We ran DFT (PBEsol) on Pb2ZrTiO6 (P21/c) (remark: without LO-TO splitting) and found that its highest optical phonon frequency at Γ is 791 cm-1.
When K2Te (Fm-3m) is calculated with GW (G₀W₀@PBE), the calculated Eg is 3.70 eV.
When NiCo3Fe4 (Pmm2) ((010) biaxial strain, ε∥ = +2%, ε⊥ = 0) is calculated with DFT (PBE), the density of states N(E) averaged over approximately EF ± 0.2 eV is 1.019 states/eV per atom, the spin polarisation in the vicinity of the Fermi level is -69.33 % and the maximum atom-resolved spin moment is 2.627 μ_B.
When GeZrO3 (Pm-3m) is calculated with DFT (PBE), the theoretical density is 5.033 g cm⁻³, the average nearest-neighbour interatomic distance is 2.230 Å, the a is 4.119 Å and the mean Zr-site bond distance (CN = 6) is 2.060 Å.